Simulation summary

| Compound | Symmetry | System | Method | Remark | Result |
|---|---|---|---|---|---|
| SnCu2CaSe4 | I-4 | Co on the Cu site (site 1 of 2), 1 in 8 | PW91 | doubtful: it includes the strain energy of another functional's geometry | substitution energy 0.72 eV |
| ZrTe2 | P-3m1 | Br substituting for Te, under -0.75% of biaxial strain in the (0001) plane, 12.5% Br | DFT (LDA) | doubtful: the k-mesh, or the interpolation on it, may be too coarse | density of states within about 0.4 eV of the Fermi level 0.396 states/eV per atom |
| Zn2MgBe2O5 | Cm | - | MACE-MPA-0+D3(BJ) (machine-learned potential) | - | formation energy -2.27 eV/atom |
| hexagonal NbSi2(0001) slab | - | 8.8 Å film | DFT-r2SCAN | doubtful: it includes the strain energy of another functional's geometry | surface energy 2.36 J/m2 |